Simulation summary

r2SCAN+rVV10 run on Sn2AuSiAs3 [Pc, #7] finished: theoretical density = 7.15 g cm⁻³, energy above the lowest-energy combination of other phases = 96 meV atom⁻¹, E_coh = 3.56 eV atom⁻¹, DOS at the Fermi level = 0.18 per eV per atom